Computed values

An O atom (bonded to 2 In and 1 Ga; to 2 In, 1 Ga and 1 Zn without the defect; 3.75 Å from the defect) at interstitial H (charge -1; as H on metal; nearest metals Ga at 1.6 Å, Zn at 2.0 Å, Ga at 2.8 Å, In at 3.0 Å and Ga at 3.3 Å) in amorphous InGaZnO4 (a-InGaZnO4) was studied in r²SCAN (remark: not checked against measurements; a learned potential made the glass; usually not the lowest form at this charge; includes a lasting rearrangement of the glass; without the cell's charged background, about 0.2 eV higher per unit of positive charge; with the core hole its sign may differ), where its O 1s binding energy shift in the initial-state approximation, relative to the O mean in the pristine film equals 0.41 eV and its initial-state contribution to the O 1s binding energy shift, referenced to the same atom with no defect present equals -0.19 eV.
Within r²SCAN, an O atom (bonded to 4 In; 3.90 Å from the defect) at an O vacancy (charge +2; the missing O was bonded to 2 In and 2 Zn; nearest metals Zn at 2.1 Å, In at 2.4 Å, In at 2.5 Å, Zn at 2.5 Å and In at 3.2 Å) in amorphous In-Ga-Zn oxide (In:Ga:Zn = 3:1:2) (remark: not checked against measurements; a learned potential made the glass; without the cell's charged background, about 0.2 eV higher per unit of positive charge; with the core hole its sign may differ) is found to have an O 1s binding energy shift in the initial-state approximation, relative to the O mean in the pristine film of 0.23 eV and an initial-state contribution to the O 1s binding energy shift, referenced to the same atom with no defect present of 0.52 eV.